Simulation summary

With scalar-relativistic CCSD(T), we obtain for the B + Fe system (two neutral atoms in free space) (lowest electronic state found, relative to the separated-atom limit) (remark: not checked against measurements) an energy relative to the separated atoms at R = 0.35 Å of 757.4 eV, an energy relative to the separated atoms at R = 0.4 Å of 540.4 eV, an energy relative to the separated atoms at R = 0.45 Å of 396.4 eV, an energy relative to the separated atoms at R = 0.5 Å of 293.6 eV, an energy relative to the separated atoms at R = 0.6 Å of 160.1 eV and an energy relative to the separated atoms at R = 0.7 Å of 87.81 eV.

With scalar-relativistic MP2, we obtain for the P + Ni system (two neutral atoms in free space) (lowest electronic state found, relative to the separated-atom limit) (remark: not checked against measurements) an energy relative to the separated atoms at R = 0.2 Å of 8010.6 eV, an energy relative to the separated atoms at R = 0.25 Å of 5048.1 eV, an energy relative to the separated atoms at R = 0.3 Å of 3295.9 eV, an energy relative to the separated atoms at R = 0.35 Å of 2231.6 eV, an energy relative to the separated atoms at R = 0.4 Å of 1549.9 eV and an energy relative to the separated atoms at R = 0.45 Å of 1106.1 eV.

Calculations on the B + La system (two neutral atoms in free space) (lowest electronic state found, relative to the separated-atom limit) with scalar-relativistic MP2 (remark: not checked against measurements; less sure, as one determinant describes the pair poorly) yield an energy relative to the separated atoms at R = 0.5 Å of 603.1 eV.

Calculations on an isolated pair of neutral Si and Cr atoms (lowest electronic state found, relative to the separate atoms) with scalar-relativistic ωB97M-V (remark: not checked against measurements) yield an energy relative to the separated atoms at R = 1.6 Å of 3.358 eV, an energy relative to the separated atoms at R = 1.8 Å of 0.513 eV and an energy relative to the separated atoms at R = 2 Å of -0.706 eV.

Calculations on the O + K system (two neutral atoms in free space) (lowest electronic state found, relative to the separated-atom limit) with scalar-relativistic r²SCAN (remark: not checked against measurements) yield an energy relative to the separated atoms at R = 1.4 Å of 2.671 eV, an energy relative to the separated atoms at R = 1.5 Å of 0.794 eV, an energy relative to the separated atoms at R = 1.6 Å of -0.607 eV and an energy relative to the separated atoms at R = 1.8 Å of -2.285 eV.

With scalar-relativistic Hartree-Fock, we obtain for the Mn + Y system (two neutral atoms in free space) (lowest electronic state found, relative to the separated-atom limit) (remark: not checked against measurements) an energy relative to the separated atoms at R = 1.2 Å of 48.23 eV, an energy relative to the separated atoms at R = 1.3 Å of 32.79 eV, an energy relative to the separated atoms at R = 1.4 Å of 23.16 eV, an energy relative to the separated atoms at R = 1.5 Å of 16.52 eV, an energy relative to the separated atoms at R = 1.6 Å of 12.15 eV and an energy relative to the separated atoms at R = 1.8 Å of 6.873 eV.

With scalar-relativistic Hartree-Fock, we obtain for the P + Se system (two neutral atoms in free space) (lowest electronic state found, relative to the separated-atom limit) (remark: not checked against measurements) an energy relative to the separated atoms at R = 0.5 Å of 1039.4 eV, an energy relative to the separated atoms at R = 0.6 Å of 581.7 eV, an energy relative to the separated atoms at R = 0.7 Å of 338.9 eV, an energy relative to the separated atoms at R = 0.8 Å of 211.2 eV, an energy relative to the separated atoms at R = 0.9 Å of 138.4 eV and an energy relative to the separated atoms at R = 1 Å of 92.91 eV.

With scalar-relativistic PBE0, we obtain for the Fe + Pt system (two neutral atoms in free space) (lowest electronic state found, relative to the separated-atom limit) (remark: not checked against measurements; lacks spin-orbit coupling, which matters here) an energy relative to the separated atoms at R = 1 Å of 145.0 eV, an energy relative to the separated atoms at R = 1.1 Å of 87.97 eV, an energy relative to the separated atoms at R = 1.2 Å of 53.77 eV, an energy relative to the separated atoms at R = 1.3 Å of 32.92 eV, an energy relative to the separated atoms at R = 1.4 Å of 19.80 eV and an energy relative to the separated atoms at R = 1.5 Å of 11.10 eV.

Calculations on an isolated pair of neutral Y and Xe atoms (lowest electronic state found, relative to the separate atoms) with scalar-relativistic LDA (remark: not checked against measurements) yield an energy relative to the separated atoms at R = 0.35 Å of 8217.8 eV, an energy relative to the separated atoms at R = 0.4 Å of 5631.0 eV, an energy relative to the separated atoms at R = 0.45 Å of 4028.5 eV, an energy relative to the separated atoms at R = 0.5 Å of 2994.2 eV, an energy relative to the separated atoms at R = 0.6 Å of 1738.1 eV and an energy relative to the separated atoms at R = 0.7 Å of 1024.9 eV.

Calculations on an isolated pair of neutral H and Cr atoms (lowest electronic state found, relative to the separate atoms) with scalar-relativistic MP2 (remark: not checked against measurements) yield an energy relative to the separated atoms at R = 0.35 Å of 179.4 eV, an energy relative to the separated atoms at R = 0.4 Å of 125.9 eV, an energy relative to the separated atoms at R = 0.45 Å of 90.21 eV, an energy relative to the separated atoms at R = 0.5 Å of 65.89 eV, an energy relative to the separated atoms at R = 0.6 Å of 36.97 eV and an energy relative to the separated atoms at R = 0.7 Å of 21.66 eV.

With scalar-relativistic CCSD(T), we obtain for the Cu + W system (two neutral atoms in free space) (lowest electronic state found, relative to the separated-atom limit) (remark: not checked against measurements) an energy relative to the separated atoms at R = 0.35 Å of 7597.5 eV, an energy relative to the separated atoms at R = 0.7 Å of 736.9 eV, an energy relative to the separated atoms at R = 0.8 Å of 413.2 eV and an energy relative to the separated atoms at R = 0.9 Å of 241.8 eV.

Calculations on an isolated pair of neutral Sr and Zr atoms (lowest electronic state found, relative to the separate atoms) with scalar-relativistic ωB97M-V (remark: not checked against measurements) yield an energy relative to the separated atoms at R = 1.3 Å of 61.71 eV, an energy relative to the separated atoms at R = 1.4 Å of 41.74 eV, an energy relative to the separated atoms at R = 1.5 Å of 28.34 eV, an energy relative to the separated atoms at R = 1.6 Å of 19.24 eV, an energy relative to the separated atoms at R = 1.8 Å of 8.894 eV and an energy relative to the separated atoms at R = 2 Å of 3.972 eV.

With scalar-relativistic r²SCAN, we obtain for an isolated pair of neutral F and Zr atoms (lowest electronic state found, relative to the separate atoms) (remark: not checked against measurements; r2SCAN's free Zr atom has a configuration that isn't the lowest in CCSD(T)) an energy relative to the separated atoms at R = 1.4 Å of 0.415 eV, an energy relative to the separated atoms at R = 1.5 Å of -2.834 eV and an energy relative to the separated atoms at R = 1.6 Å of -4.790 eV.

Calculations on the P + Mn system (two neutral atoms in free space) (lowest electronic state found, relative to the separated-atom limit) with scalar-relativistic ωB97M-V (remark: not checked against measurements) yield an energy relative to the separated atoms at R = 0.5 Å of 773.8 eV, an energy relative to the separated atoms at R = 0.6 Å of 452.8 eV, an energy relative to the separated atoms at R = 0.7 Å of 277.1 eV, an energy relative to the separated atoms at R = 0.8 Å of 166.3 eV, an energy relative to the separated atoms at R = 0.9 Å of 99.27 eV and an energy relative to the separated atoms at R = 1 Å of 60.91 eV.

With scalar-relativistic PBE0, we obtain for the Cu + Sb system (two neutral atoms in free space) (lowest electronic state found, relative to the separated-atom limit) (remark: not checked against measurements) an energy relative to the separated atoms at R = 2.2 Å of -1.691 eV.

With scalar-relativistic ωB97M-V, we obtain for the Se + W system (two neutral atoms in free space) (lowest electronic state found, relative to the separated-atom limit) (remark: not checked against measurements; lacks spin-orbit coupling, which matters here) an energy relative to the separated atoms at R = 1.6 Å of 9.348 eV, an energy relative to the separated atoms at R = 1.8 Å of 0.207 eV, an energy relative to the separated atoms at R = 2 Å of -3.102 eV and an energy relative to the separated atoms at R = 2.2 Å of -3.711 eV.

Calculations on an isolated pair of neutral Sn and I atoms (lowest electronic state found, relative to the separate atoms) with scalar-relativistic PBE0 (remark: not checked against measurements) yield an energy relative to the separated atoms at R = 0.8 Å of 760.2 eV, an energy relative to the separated atoms at R = 0.9 Å of 484.5 eV, an energy relative to the separated atoms at R = 1 Å of 308.1 eV, an energy relative to the separated atoms at R = 1.1 Å of 198.4 eV, an energy relative to the separated atoms at R = 1.2 Å of 130.3 eV and an energy relative to the separated atoms at R = 1.3 Å of 87.12 eV.

Calculations on the Se + Ru system (two neutral atoms in free space) (lowest electronic state found, relative to the separated-atom limit) with scalar-relativistic CCSD(T) (remark: not checked against measurements) yield an energy relative to the separated atoms at R = 1.6 Å of 6.306 eV, an energy relative to the separated atoms at R = 1.8 Å of -0.152 eV and an energy relative to the separated atoms at R = 2 Å of -2.820 eV.

With scalar-relativistic r²SCAN, we obtain for an isolated pair of neutral B and Zr atoms (lowest electronic state found, relative to the separate atoms) (remark: not checked against measurements) an energy relative to the separated atoms at R = 0.4 Å of 848.3 eV, an energy relative to the separated atoms at R = 0.45 Å of 614.0 eV, an energy relative to the separated atoms at R = 0.5 Å of 455.3 eV and an energy relative to the separated atoms at R = 0.6 Å of 265.8 eV.

Calculations on an isolated pair of neutral Hf and Re atoms (lowest electronic state found, relative to the separate atoms) with scalar-relativistic ωB97M-V (remark: not checked against measurements; lacks spin-orbit coupling, which matters here) yield an energy relative to the separated atoms at R = 1.8 Å of 1.415 eV and an energy relative to the separated atoms at R = 2 Å of -1.310 eV.

With scalar-relativistic PBE0, we obtain for the Co + W system (two neutral atoms in free space) (lowest electronic state found, relative to the separated-atom limit) (remark: not checked against measurements) an energy relative to the separated atoms at R = 0.7 Å of 698.9 eV, an energy relative to the separated atoms at R = 0.8 Å of 386.8 eV and an energy relative to the separated atoms at R = 0.9 Å of 221.1 eV.

With scalar-relativistic LDA, we obtain for an isolated pair of neutral Cd and Sn atoms (lowest electronic state found, relative to the separate atoms) (remark: not checked against measurements) an energy relative to the separated atoms at R = 1.4 Å of 47.03 eV, an energy relative to the separated atoms at R = 1.5 Å of 30.23 eV, an energy relative to the separated atoms at R = 1.6 Å of 19.35 eV, an energy relative to the separated atoms at R = 1.8 Å of 7.561 eV, an energy relative to the separated atoms at R = 2 Å of 2.396 eV and an energy relative to the separated atoms at R = 2.2 Å of 0.145 eV.

Calculations on an isolated pair of neutral Lu and Bi atoms (lowest electronic state found, relative to the separate atoms) with scalar-relativistic Hartree-Fock (remark: not checked against measurements; lacks spin-orbit coupling, which matters here) yield an energy relative to the separated atoms at R = 2 Å of 7.264 eV, an energy relative to the separated atoms at R = 2.2 Å of 2.909 eV, an energy relative to the separated atoms at R = 2.4 Å of 0.903 eV and an energy relative to the separated atoms at R = 2.6 Å of -0.105 eV.

Calculations on an isolated pair of neutral Ca and Ge atoms (lowest electronic state found, relative to the separate atoms) with scalar-relativistic Hartree-Fock (remark: not checked against measurements) yield an energy relative to the separated atoms at R = 0.5 Å of 1183.9 eV, an energy relative to the separated atoms at R = 0.6 Å of 642.8 eV, an energy relative to the separated atoms at R = 0.7 Å of 383.7 eV, an energy relative to the separated atoms at R = 0.8 Å of 246.8 eV, an energy relative to the separated atoms at R = 0.9 Å of 165.6 eV and an energy relative to the separated atoms at R = 1 Å of 111.8 eV.